{"formula": "WMo₂VSe₈", "sg": "#25", "case": "neutral point defect Vac_{Se} (next to 2 Mo and 1 V), cell size N_atoms = 24", "xc": "rVV10", "near-Fermi-level density of states (DOS, window half-width ≈ 0.4 eV) [states/eV per atom]": 0.370, "spin polarization around the Fermi energy [%]": -5.05, "cell spin magnetic moment [μ_B]": 0.992, "highest spin magnetic moment among all atomic sites [μ_B]": 0.669}
{"formula": "CuCo2Ge2", "sg": "P2/c", "xc": "DFT (LDA)", "near-Fermi-level density of states (DOS, window half-width ≈ 0.4 eV) [states/eV per atom]": 0.644, "highest spin magnetic moment among all atomic sites [μ_B]": 0.004}
{"formula": "A15 Cr₃Ir", "case": "point defect Cd_{Ir}, 1 of 8 replaced", "xc": "DFT-PBEsol", "near-Fermi-level density of states (DOS, window half-width ≈ 0.4 eV) [states/eV per atom]": 1.308}
{"formula": "LaPdSi", "sg": "I41md", "case": "Gd substituting for La, 10% Gd", "xc": "DFT-r2SCAN", "near-Fermi-level density of states (DOS, window half-width ≈ 0.4 eV) [states/eV per atom]": 0.590, "spin polarization around the Fermi energy [%]": 0.87, "cell spin magnetic moment [μ_B]": 7.149, "highest spin magnetic moment among all atomic sites [μ_B]": 7.148}
{"formula": "Y2ZnSb4", "sg": "P-4m2", "xc": "DFT-HSE06", "near-Fermi-level density of states (DOS, window half-width ≈ 0.4 eV) [states/eV per atom]": 0.240}
{"formula": "Au₁₂AgZn₃", "sg": "#123", "case": "neutral point defect Auᵢ, cell size N_atoms = 32", "xc": "r²SCAN+rVV10", "remark": "doubtful", "near-Fermi-level density of states (DOS, window half-width ≈ 0.4 eV) [states/eV per atom]": 0.254}
{"formula": "Ba₆NO₃F₂", "sg": "#12", "xc": "DFT-HSE06", "near-Fermi-level density of states (DOS, window half-width ≈ 0.4 eV) [states/eV per atom]": 0.180}
{"formula": "BaAu₂AgGa", "sg": "#119", "case": "neutral point defect V_{Ga}, cell size N_atoms = 25", "xc": "DFT-PBEsol", "near-Fermi-level density of states (DOS, window half-width ≈ 0.4 eV) [states/eV per atom]": 0.420}
{"formula": "Mg₇TiH₁₆", "sg": "#225", "case": "neutral point defect Tiᵢ, cell size N_atoms = 24", "xc": "DFT (LDA)", "near-Fermi-level density of states (DOS, window half-width ≈ 0.4 eV) [states/eV per atom]": 0.159, "cell spin magnetic moment [μ_B]": 0.001, "highest spin magnetic moment among all atomic sites [μ_B]": 0.000}
{"formula": "Pd₅CuSn₂", "sg": "#55", "xc": "r²SCAN+D3(BJ)-ATM", "near-Fermi-level density of states (DOS, window half-width ≈ 0.4 eV) [states/eV per atom]": 0.351}
{"formula": "Al₄Co₄Ni₄Cu₃Ag", "sg": "#71", "xc": "HSE03", "near-Fermi-level density of states (DOS, window half-width ≈ 0.4 eV) [states/eV per atom]": 0.352, "spin polarization around the Fermi energy [%]": -7.55, "highest spin magnetic moment among all atomic sites [μ_B]": 1.903}
{"formula": "HfTaNb₂S₈", "case": "point defect Se_{S} (next to 2 Nb and 1 Ta) in a sheet, 1 of 24 replaced", "xc": "rMS-RPBEl", "near-Fermi-level density of states (DOS, window half-width ≈ 0.4 eV) [states/eV per atom]": 0.366}
{"formula": "Au₂CuIn₂Sn", "sg": "#115", "case": "point defect Cd_{In} (4-fold site), 1 of 8 replaced", "xc": "DFT-HSE06", "near-Fermi-level density of states (DOS, window half-width ≈ 0.4 eV) [states/eV per atom]": 0.311}
{"formula": "pyrite-type IrO₂", "case": "point defect N_{O}, 1 of 16 replaced", "xc": "DFT-PBEsol", "near-Fermi-level density of states (DOS, window half-width ≈ 0.4 eV) [states/eV per atom]": 0.544}
{"formula": "Ta₂IrAl₃", "sg": "#194", "case": "neutral point defect V_{Ir}, cell size N_atoms = 36", "xc": "HISS", "near-Fermi-level density of states (DOS, window half-width ≈ 0.4 eV) [states/eV per atom]": 0.422}
{"formula": "Nb₇Pt", "sg": "#166", "case": "point defect Pd_{Pt}, 1 of 4 replaced", "xc": "r²SCAN-L", "near-Fermi-level density of states (DOS, window half-width ≈ 0.4 eV) [states/eV per atom]": 0.869}
{"formula": "NbPd₁₂Al₃", "sg": "#123", "case": "point defect Zn_{Pd} (site 2 of 5), 8.33% Zn substitution", "xc": "vdW-DF-C09", "near-Fermi-level density of states (DOS, window half-width ≈ 0.4 eV) [states/eV per atom]": 0.244}
{"formula": "Mg₃YRhNi₇", "sg": "#8", "case": "point defect Cd_{Mg} (next to 1 Mg, 9 Ni, 3 Rh and 3 Y), 1 of 9 replaced", "xc": "SCAN+rVV10", "near-Fermi-level density of states (DOS, window half-width ≈ 0.4 eV) [states/eV per atom]": 0.910}
{"formula": "MnO₂", "sg": "#58", "case": "neutral point defect Oᵢ, cell size N_atoms = 24", "xc": "BEEF-vdW", "near-Fermi-level density of states (DOS, window half-width ≈ 0.4 eV) [states/eV per atom]": 0.214, "cell spin magnetic moment [μ_B]": 0.030, "highest spin magnetic moment among all atomic sites [μ_B]": 2.522}
{"formula": "Ni₂Ge", "sg": "#194", "xc": "r²SCAN+rVV10", "near-Fermi-level density of states (DOS, window half-width ≈ 0.4 eV) [states/eV per atom]": 0.540}
{"formula": "Mg4NbPd5", "sg": "P4/mmm", "case": "neutral Nb vacancy, 40-atom cell", "xc": "rMS-RPBEl", "near-Fermi-level density of states (DOS, window half-width ≈ 0.4 eV) [states/eV per atom]": 0.390}
{"formula": "Sr₂TaNbO₆", "sg": "#123", "case": "neutral point defect Taᵢ, cell size N_atoms = 30", "xc": "OFR2", "near-Fermi-level density of states (DOS, window half-width ≈ 0.4 eV) [states/eV per atom]": 0.277}
{"formula": "Cr₁₅Sb", "sg": "#71", "case": "closely spaced dopants", "xc": "r²SCAN+rVV10", "near-Fermi-level density of states (DOS, window half-width ≈ 0.4 eV) [states/eV per atom]": 0.779}
{"formula": "Au7Cd3", "sg": "C2/m", "xc": "vdW-DF", "near-Fermi-level density of states (DOS, window half-width ≈ 0.4 eV) [states/eV per atom]": 0.273}
{"formula": "Y₂Pt₃AlSi₄", "sg": "#115", "xc": "DFT-r2SCAN", "near-Fermi-level density of states (DOS, window half-width ≈ 0.4 eV) [states/eV per atom]": 0.270}
{"formula": "MgZr₄Cu", "sg": "#123", "xc": "DFT (LDA)", "near-Fermi-level density of states (DOS, window half-width ≈ 0.4 eV) [states/eV per atom]": 0.870}
{"formula": "ScCu₄Al", "sg": "#216", "case": "neutral point defect Sc_{Cu}, cell size N_atoms = 24", "xc": "DFT-r2SCAN", "near-Fermi-level density of states (DOS, window half-width ≈ 0.4 eV) [states/eV per atom]": 0.378}
{"formula": "A15 W₃Si", "xc": "DFT-HSE06", "near-Fermi-level density of states (DOS, window half-width ≈ 0.4 eV) [states/eV per atom]": 0.342, "G_VRH [GPa]": 158.1, "VRH Young's modulus [GPa]": 404.6, "single-crystal elastic constant C11 [GPa]": 588.8, "single-crystal elastic constant C12 [GPa]": 164.7, "single-crystal elastic constant C44 [GPa]": 129.7}
{"formula": "L12 Pt₃Sn", "sg": "#221", "case": "point defect Si_{Sn}, 25% Si substitution", "xc": "rev-vdW-DF2", "near-Fermi-level density of states (DOS, window half-width ≈ 0.4 eV) [states/eV per atom]": 0.311}
{"formula": "SrRh₆Ge₃Si", "sg": "#187", "case": "neutral point defect V_{Ge}, cell size N_atoms = 33", "xc": "DFT-r2SCAN", "near-Fermi-level density of states (DOS, window half-width ≈ 0.4 eV) [states/eV per atom]": 0.504}
{"formula": "Mg₂Ag₃In", "sg": "#65", "case": "point defect Ga_{In}, 25% Ga substitution", "xc": "DFT-PBEsol", "near-Fermi-level density of states (DOS, window half-width ≈ 0.4 eV) [states/eV per atom]": 0.258}
{"formula": "ZrRuPdGa", "sg": "I-4m2", "case": "neutral Ru-on-Zr antisite, 32-atom cell", "xc": "DFT-PBEsol", "near-Fermi-level density of states (DOS, window half-width ≈ 0.4 eV) [states/eV per atom]": 0.464}